{"compound": "non-crystalline HfO₂ with 6.7 surface OH groups per square nanometer", "system": "reaction [C6H6N]* + Hf(OiPr)4 → OiPr* + [C6H6N]Hf(OiPr)3 (Hf(OiPr)4 = tetraisopropoxohafnium) at a full inhibitor layer of aniline (bound by aniline + OH* → C6H6N* + H2O; 4.2 per nm²), less one molecule per cell,, 1.19 nm² slab cell, gas phase at 10 Pa", "method": "transition-state theory on rev-vdW-DF2//r²SCAN+rVV10", "remark": "not checked against measurements; crowded by its periodic images; from a constrained structure, not a true saddle; one patch of a glass that a learned potential made; with estimated vibrations", "Arrhenius activation energy of the reaction from the adsorbed state (250 °C) [eV]": 0.72, "log10 of the rate constant of the reaction from the adsorbed state in s⁻¹ (250 °C)": 2.2}